DFT results

Mg3Cu2Be (Fd-3m); r2SCAN; volume per atom: 15.1 Å^3/atom
ThLaB4C2 (R-3m, no. 166); PBEsol; formation energy per atom: -0.51 eV per atom
BiLiF6 (P-3, no. 147); HSE06+D3; calculated minimum vertical gap between the valence and conduction bands: 2.59 eV; calculated band gap with SOC: 2.61 eV; density: 5.26 g/cc; energy relative to competing phases: 71 meV per atom
TcB3O8 (P21); r2SCAN+rVV10; density: 2.95 g/cc; cohesive energy per atom: 6.09 eV per atom